First-principles data

transition-state theory on optB88-vdW//r²SCAN+rVV10 (no better than guessing on published processes) gives the initial uptake of Mo(CO)6 with no inhibitor on Mo(110) (bare) against a-Si3N4 terminated by NH2 at 4.3 per nm² and NH at 4.3 per nm² (p_precursor = 10 Pa) (remark: r2SCAN+rVV10 missed its lab check on sticking probabilities; first steps on ideal surfaces, not a film's selectivity; one patch of a glass that a learned potential made; the slab has a lower form; this approach missed its lab check on selectivity; uptake on Mo(110) may be too high) a log10 of the uptake rate on Mo(110) over that on Si3N4 (150 °C) of 10.4, a log10 of the uptake rate on Mo(110) over that on Si3N4 (250 °C) of 9.2 and a log10 of the uptake rate on Mo(110) over that on Si3N4 (350 °C) of 8.4.